BaSrPtAg (F-43m)
functional: DFT-r2SCAN
permittivity at 633 nm (ε1): 4.3
permittivity at 633 nm (ε2): 18

MgPt<sub>2</sub>Y (P4/mmm)
functional: DFT-r2SCAN
permittivity at 633 nm (ε1): -15
permittivity at 633 nm (ε2): 11

Ca4Pd3Zn (I4/mcm)
functional: DFT-r2SCAN
permittivity at 633 nm (ε1): -8.4
permittivity at 633 nm (ε2): 11

Au<sub>3</sub>Pd<sub>2</sub>Sr<sub>3</sub> (Cmcm)
functional: DFT-r2SCAN
permittivity at 633 nm (ε1): -2.3
permittivity at 633 nm (ε2): 11

MoPtTiZr (F-43m)
functional: DFT-r2SCAN
permittivity at 633 nm (ε1): 2.6
permittivity at 633 nm (ε2): 27

GaHfTa<sub>2</sub> (Cmcm)
functional: DFT-r2SCAN
permittivity at 633 nm (ε1): -4.3
permittivity at 633 nm (ε2): 19

Ca2Ni3Si2 (C2/m)
functional: DFT-r2SCAN
permittivity at 633 nm (ε1): -0.68
permittivity at 633 nm (ε2): 15

Sr2MgZn4Sn3 (P-4m2)
functional: DFT-r2SCAN
permittivity at 633 nm (ε1): 6.9
permittivity at 633 nm (ε2): 26

rock-salt vanadium(IV) carbide (Fm-3m)
functional: DFT-r2SCAN
permittivity at 633 nm (ε1): 9.8
permittivity at 633 nm (ε2): 21

Cu<sub>4</sub>PdSb (F-43m)
functional: DFT-r2SCAN
permittivity at 633 nm (ε1): -15
permittivity at 633 nm (ε2): 25

Hf<sub>4</sub>Se (I-42d)
functional: DFT-r2SCAN
permittivity at 633 nm (ε1): 5.1
permittivity at 633 nm (ε2): 25

Ti3GeCN (P-3m1)
functional: DFT-r2SCAN
permittivity at 633 nm (ε1): -3.8
permittivity at 633 nm (ε2): 19

Mg<sub>2</sub>ScZr<sub>4</sub> (Cmmm)
functional: DFT-r2SCAN
permittivity at 633 nm (ε1): -5.6
permittivity at 633 nm (ε2): 19

In<sub>4</sub>Rh<sub>2</sub>Sc<sub>3</sub> (P-6)
functional: DFT-r2SCAN
permittivity at 633 nm (ε1): 4.5
permittivity at 633 nm (ε2): 21

Cu<sub>5</sub>Si (pentacopper silicide) (P4/mmm)
functional: DFT-r2SCAN
permittivity at 633 nm (ε1): -15
permittivity at 633 nm (ε2): 19

BaSn<sub>6</sub>Sr (R-3m)
functional: DFT-r2SCAN
permittivity at 633 nm (ε1): -9.4
permittivity at 633 nm (ε2): 25

BaAg2AuZn (Imm2)
functional: DFT-r2SCAN
permittivity at 633 nm (ε1): -11
permittivity at 633 nm (ε2): 13

Ga<sub>2</sub>MgNi<sub>5</sub> (I4/mmm)
functional: DFT-r2SCAN
permittivity at 633 nm (ε1): -5.3
permittivity at 633 nm (ε2): 15

Mg5Pd6Sn (Cmmm)
functional: DFT-r2SCAN
permittivity at 633 nm (ε1): -8.6
permittivity at 633 nm (ε2): 6.1

Al<sub>2</sub>TaV (I4/mmm)
functional: DFT-r2SCAN
permittivity at 633 nm (ε1): -6.3
permittivity at 633 nm (ε2): 17

BiO2 (I41/amd)
functional: DFT-r2SCAN
permittivity at 633 nm (ε1): 1.6
permittivity at 633 nm (ε2): 0.33

AlGa<sub>4</sub>Sr<sub>2</sub>Zn<sub>3</sub> (P-4m2)
functional: DFT-r2SCAN
permittivity at 633 nm (ε1): 1.9
permittivity at 633 nm (ε2): 22

Ir<sub>5</sub>MnRu<sub>2</sub> (I4/mmm)
functional: DFT-r2SCAN
permittivity at 633 nm (ε1): -18
permittivity at 633 nm (ε2): 43

Ca4LaZn5 (P4/mmm)
functional: DFT-r2SCAN
permittivity at 633 nm (ε1): -4.9
permittivity at 633 nm (ε2): 11

CaPd4P3 (P4/mmm)
functional: DFT-r2SCAN
permittivity at 633 nm (ε1): -1.8
permittivity at 633 nm (ε2): 8.6

AlRuTaV (F-43m)
functional: DFT-r2SCAN
permittivity at 633 nm (ε1): 23
permittivity at 633 nm (ε2): 27

Nb6P2N (C2/m)
functional: DFT-r2SCAN
permittivity at 633 nm (ε1): 1.7
permittivity at 633 nm (ε2): 26

CuRh<sub>3</sub>Si<sub>4</sub>Y<sub>2</sub> (P-4m2)
functional: DFT-r2SCAN
permittivity at 633 nm (ε1): -5.5
permittivity at 633 nm (ε2): 10

HfInPd (P-62m)
functional: DFT-r2SCAN
permittivity at 633 nm (ε1): 8.4
permittivity at 633 nm (ε2): 25

InRhY<sub>2</sub> (P4/mmm)
functional: DFT-r2SCAN
permittivity at 633 nm (ε1): 0.36
permittivity at 633 nm (ε2): 14

Ti5VZn2 (I4/mmm)
functional: DFT-r2SCAN
permittivity at 633 nm (ε1): 1.7
permittivity at 633 nm (ε2): 20

MgY<sub>5</sub> (P4/mmm)
functional: DFT-r2SCAN
permittivity at 633 nm (ε1): -1.2
permittivity at 633 nm (ε2): 15